Computed values

| Crystal | Space group | Method | Result |
|---|---|---|---|
| Zr3CuGa3 | C2/m | r²SCAN | electron occupation of the 4p subshell per gallium atom 2.5; centre of gravity of the occupied Ga 4p states with respect to the Fermi energy -2.45 eV |
| hexagonal Tb5Ge3B | #193 | r²SCAN | electron occupation of the 2p subshell per boron atom 2.3; centre of gravity of the occupied B 2p states with respect to the Fermi energy -1.23 eV |